Simulation summary

optB86b-vdW on r2SCAN geometries predicts that vacancy-assisted molybdenum migration in PtAl₂ [Fm-3m] (substitutional on the Al site, paired with V_Al) has a Mo magnetic moment at the saddle point of 0.75 Bohr magnetons.

RPBE//r2SCAN+rVV10 gives the reaction O-H* + SiH3(NiPr2) → O-SiH3* + HNiPr2 (first ligand exchange) on hydroxylated m-ZrO₂(-111) (2.3 terminal OH, 2.3 bridging OH and 2.3 H₂O per nm²) (A = 1.33 nm² per surface cell) (remark: not checked against measurements) a best-site reaction energy including product desorption, from separated reactants to separated products (best of the sites found) of -0.62 eV.

harmonic transition-state theory on RPBE//rev-vdW-DF2 predicts that the surface step Ru(chd)(CO)₂* → Ru(CO)₂* + chd* on the Ru(0001) surface (chd: 1,3-cyclohexadiene) (remark: a ligand is bound by another atom than usual; DFT didn't follow the whole path; the saddle is mainly another motion than the bond's breaking) has a log10 of the reverse rate coefficient in s⁻¹ per surface site at 300 °C, for unit coverages of the reacting species of 5.0.

r2SCAN on HSE06 geometries gives Ga on Mg's site next to Li on Mg's site in MgO [Fm-3m] (charge -1, spin 1/2, about C2v symmetry, nucleus: Mg with 6 O at 2.05 to 2.11 Å, 4.23 Å from the atom with the most spin, mean of 2 alike) (remark: this charge is never the stable one) a ²⁵Mg nuclear quadrupole coupling constant of -2.13 MHz and a site spin magnetisation (Voronoi-cell integration) of 0.009 electrons.

r2SCAN+rVV10 on rev-vdW-DF2 geometries predicts that an ordered monolayer of the silanetriol C10H7F17O3Si (O-H* + R-Si(OH)3 → O-Si(OH)2R* + H2O, R = 1H,1H,2H,2H-perfluorodecyl) on hydroxylated rutile SnO2(110), with 4.7 terminal OH and 4.7 bridging OH per nm² (remark: this kind of calculation missed its lab check; sensitive to the slab's thickness; the silanes aren't cross-linked) has a molecular surface concentration (2.33 or 3.11, whichever has the lower energy per molecule) of 2.33 molecules/nm².

optB86b-vdW on r2SCAN geometries gives Li migration by the vacancy mechanism in TiSi [Pnma] (on Si's site, paired with a vacancy of Si, axes b < c < a) (remark: not checked against measurements) a solute–vacancy binding energy (positive = attractive) of -0.03 eV.

r²SCAN predicts that a Ga atom (bonded to 5 O; 3.87 Å from the defect) at an O vacancy holding two H (charge +2; as one H on metal and a hydroxyl; the missing O was bonded to 3 Ga; nearest metals Ga at 1.9 Å, Ga at 1.9 Å, Ga at 3.1 Å, Ga at 3.8 Å and Ga at 3.9 Å) in In-Ga-O in the amorphous phase (In:Ga at. ratio 1:5) (remark: not checked against measurements; a learned potential made the glass; without the cell's charged background, about 0.2 eV higher per unit of positive charge; with the core hole its sign may differ) has an initial-state contribution to the Ga 1s binding energy shift from the average over Ga atoms in the defect-free film of 0.00 eV and an initial-state chemical shift of the Ga 1s XPS binding energy from the same atom's defect-free value of 0.36 eV.

r2SCAN+rVV10 predicts that a shorted capacitor of polar (Pca21) Hf0.5Zr0.5O2 (111) between Ru(0001) electrodes (6 cation planes thick, ordered alloy, hcp Ru strained to fit the film, abrupt single-domain model, polarization counted from cubic fluorite, with Mo in place of all the outermost cations and 1 O added for each outermost cation at its top interface, at the top electrode) (remark: this method missed its lab check; rough, as the potential in the film isn't linear; includes any change in the interface's bonding) has a Φn(P away from electrode) − Φn(P toward electrode) of 0.16 eV and an eff. screening length of 0.021 Å.

harmonic transition-state theory on RPBE//rev-vdW-DF2 gives the reaction Al(iPr-amd)(CH3)* → Al(iPr-amd)* + CH3* on Al/Cu-terminated θ-CuAl2(101) (iPr-amd: N,N'-diisopropylacetamidinate) a log10(kf/s⁻¹) at 200 °C of 11.6, a log10(kf/s⁻¹) at 300 °C of 12.0, a log10(kf/s⁻¹) at 400 °C of 12.2 and a log10 of the reverse rate coefficient in s⁻¹ per surface site at 300 °C, for unit coverages of the reacting species of 9.3.

r2SCAN with a full core hole predicts that an O atom (neighbours Zn at 1.98 Å (which has 4 O), In at 2.14 Å (5 O), In at 2.15 Å (6 O), In at 2.39 Å (5 O)) in amorphous In-Zn oxide (In:Zn = 5:1) (defect-free, quenched sample 3, 1 eV broadening, energy scale calibrated to ZnO's measured peak) (remark: not checked against measurements; a learned potential made the glass) has an O K-edge σ_abs at peak 1 of 4 of 0.80 Mb, an O K-edge XAS intensity at the top of peak 2 of 4 (as a cross section) of 0.82 Mb, an O K-edge absorption cross section at the 3rd of 4 peaks of 0.74 Mb and a photoabsorption cross-section σ at O K-edge peak 4 of 4 of 0.46 Mb.

PBEsol on r2SCAN geometries gives the recoil ejection of Mo from the surface of initially clean Mo(110) with 3.6 S atoms added per nm² (outward normal kick, Mo site with 10 Mo-Mo and 1 Mo-S bonds to the surface, 1.68 Å down from the uppermost atom, 0.84 nm² surface cell at 0 K) (remark: the same calculation in r2SCAN missed its lab check on differences between elements' cohesive energies) an E_removal (neutral Mo to infinite separation, unrelaxed) of 9.07 eV.

RPBE//rev-vdW-DF2 gives dissociation of H from adsorbed BH₂OC(CH₃)(CHC(CH₃)(O)), leaving BHOC(CH₃)(CHC(CH₃)(O))* with H* also adsorbed, at Ir(211) (remark: the path may not begin at the reactant's pose; no saddle, as the path falls straight to the products) a peak energy of the proposed reaction pathway with respect to the gaseous reactant of -0.95 eV.